With r2SCAN meta-GGA, we obtain for monoclinic Nb₁₀Mo (C2/m) a nearest neighbours (Nb–Mo) of 2.76 Å and a nearest neighbours (Nb–Nb) of 2.77 Å.
With r2SCAN meta-GGA, we obtain for triclinic Mg₄In₃Sn₂ (P1̄) an electrons per atom (filled shells, Sn 5p) of 3.2 and a band centre from the Fermi level (filled shells, Sn 5p) of -2.97 eV.
With r2SCAN meta-GGA, we obtain for orthorhombic FeCo₃ (Immm) a volume of 11.2 Å³ per atom.
With r2SCAN meta-GGA, we obtain for orthorhombic La₃Ni₈Zn₃ (Immm) a mean Bader basin volume (La) of 22.0 Å³, a mean Bader basin volume (Ni) of 15.1 Å³ and a mean Bader basin volume (Zn) of 15.2 Å³.
Calculations on tetragonal Ni₄Zn₈In (I4/mmm) with r2SCAN meta-GGA yield a nearest neighbours (Ni–Zn) of 2.45 Å and a nearest neighbours (Zn–In) of 2.79 Å.
Calculations on monoclinic HfCo₃P₂ (C2/m) with r2SCAN meta-GGA yield a mean Bader basin volume (Hf) of 12.4 Å³, a mean Bader basin volume (Co) of 10.6 Å³ and a mean Bader basin volume (P) of 14.0 Å³.
With r2SCAN+rVV10, we obtain for monoclinic C₄H₂CdN₂O₂ (C2/c) a calculated band gap of 2.24 eV.
Calculations on orthorhombic V₅Ru₆Pd (Immm) with r2SCAN meta-GGA yield a plasma frequency of 2.90 eV, a rms Fermi velocity of 2.51 ×10⁵ m/s, a resistivity times mean free path of 16.8 ×10⁻¹⁶ Ω m², a lowest plasma frequency of 2.61 eV, a highest plasma frequency of 3.28 eV and a resistivity times mean free path along best axis of 13.6 ×10⁻¹⁶ Ω m².
Calculations on monoclinic C₄H₁₀O₆Zn (C2/c) with r2SCAN+rVV10 yield a formation energy of -0.85 eV per atom.
With HSE06 hybrid DFT, we obtain for tetragonal Rb₄InAsCl₁₂ (P4/mmm) a calculated band gap of 1.58 eV.
With r2SCAN+U+rVV10, we obtain for trigonal CsBaMn₂I₈ (P3̄) a calculated band gap with spin-orbit coupling of 0.00 eV.
With r2SCAN meta-GGA, we obtain for hexagonal Sc₄AlC₂S (P6̄m2) a reflectance (450 nm) of 36 %, a reflectance (550 nm) of 40 %, a reflectance (633 nm) of 42 % and a reflectance (650 nm) of 42 %.